When Sc3Au2Al2Zn2 [Cm] is calculated with PBEsol, the ΔH$_f$ is -0.62 eV per atom.

When La$_2$NiPdZn [#8] is calculated with PBEsol, the electronic DOS in a window of about ±0.4 eV centered on the Fermi energy is 0.781 states/eV per atom, the VRH shear modulus G is 22.81 GPa, the Hill Young's modulus E$_H$ is 62.68 GPa, the mixing energy relative to La$_2$Ni$_2$Zn and La$_2$Pd$_2$Zn in the Immm structure is 6.946 meV/atom, the Poisson's ratio from the Hill-averaged bulk and shear moduli is 0.374 and the polycrystalline longitudinal sound velocity is 3.740 km s⁻¹.

When the (11$\bar{2}$0) surface plane of CrF$_6$MgRb [#149] (5.2 Å film) is calculated with PBEsol, the magnetization M is 0.33 μ_B/atom.

When the (1 0 0) surface plane of InNTi$_3$ [#12] (17.7 Å film) is calculated with PBEsol, the electronic DOS in a window of about ±0.2 eV centered on the Fermi energy is 0.819 states/eV per atom.

We ran LDA on the (001) surface of USb [Fm-3m] (18.3 Å film) and found that its work function is 4.24 eV.

We ran SOGGA on a (100) film of AgZn2GaS4 (about 11 Å thick ({110} on the underlying tetragonal axes), with Se for the outermost S) and found that its electron affinity χ is 4.47 eV.

When AtCoO$_6$Pb [#149] is calculated with r2SCAN+rVV10, the calculated minimum direct band gap is 0.842 eV.

We ran HSE06 on YAuSi [Pnma] and found that its electronic DOS in a window of about ±0.4 eV centered on the Fermi energy is 0.251 states/eV per atom.